DFT results

DFT (r2SCAN) gives an O atom (bonded to 1 In, 1 Ga and 1 Zn; 2.99 Å from the defect) at interstitial H (charge -1; as H on metal; nearest metals In at 1.7 Å, Zn at 3.2 Å, Ga at 3.4 Å, Ga at 3.7 Å and Zn at 3.8 Å) in a-InGaZnO₄ (low density, 4.75 g/cc) (remark: such values missed their lab check; a learned potential made the glass; usually not the lowest form at this charge) an electric quadrupole coupling constant C_Q of the O-17 nucleus of -4.55 MHz and a quadrupolar asymmetry of 0.72.